1. AgCuAu2Sn2 in Cmcm, +2.4% (001) biaxial strain, out-of-plane dimension fixed: DFT-PBE nearest-neighbor distance averaged over all atoms 2.797 Å, shortest center-to-vertex distance in the Sn coordination polyhedron 2.838 Å, first-shell Sn bond distance (max.) 3.235 Å